MACE-MPA-0 (machine-learned potential) predicts that Sc2Ni3MnGe4 (space group P-4m2) (remark: without LO-TO splitting) has a highest-frequency Γ mode without LO–TO splitting of 298 cm⁻¹.
MACE-MPA-0 (machine-learned potential) gives W3Cr3C2N4 (space group P3m1) (remark: without LO-TO splitting) a highest-frequency Γ mode without LO–TO splitting of 612 cm⁻¹.
PET-OMat-S (machine-learned potential) gives ZrHfCu (space group I4mm) (remark: without LO-TO splitting) a highest-frequency Γ mode without LO–TO splitting of 190 cm⁻¹.
MACE-MPA-0 (machine-learned potential) predicts that cubic Mn₇Fe (space group Fm3̄m) (remark: without LO-TO splitting) has a highest-frequency Γ mode without LO–TO splitting of 110 cm⁻¹.
PET-OMAD-S+D3(BJ) (machine-learned potential) gives orthorhombic Mg₂Hg₃SeSTe₃ (space group C222₁) (remark: without LO-TO splitting) a highest-frequency Γ mode without LO–TO splitting of 296 cm⁻¹.
PBEsol gives orthorhombic InGaAl₂Sb₄ (space group P222) (remark: without LO-TO splitting) a highest-frequency Γ mode without LO–TO splitting of 273 cm⁻¹.
MACE-MPA-0 (machine-learned potential) gives rhombohedral Fe₃Si₂ (space group R3̄m) (remark: without LO-TO splitting) a highest-frequency Γ mode without LO–TO splitting of 363 cm⁻¹.
r2SCAN gives tetragonal RbMgCuTe₂ (space group I4̄m2) (remark: without LO-TO splitting) a highest-frequency Γ mode without LO–TO splitting of 286 cm⁻¹.
MACE-MPA-0 (machine-learned potential) predicts that monoclinic Sr₂Bi₂O₂S₃ (space group C2/m) (remark: without LO-TO splitting) has a highest-frequency Γ mode without LO–TO splitting of 576 cm⁻¹.
r2SCAN+D3(BJ) predicts that monoclinic C₂N₄O₄S₃ (space group C2/c) (remark: without LO-TO splitting) has a highest-frequency Γ mode without LO–TO splitting of 1564 cm⁻¹.
rVV10 gives C6H4BrNO (space group P21) (at 2 GPa) (remark: without LO-TO splitting) a highest-frequency Γ mode without LO–TO splitting of 3170 cm⁻¹.
HISS predicts that hexagonal Sc₃SnN₂ (space group P6₃/mmc) (remark: without LO-TO splitting) has a highest-frequency Γ mode without LO–TO splitting of 570 cm⁻¹.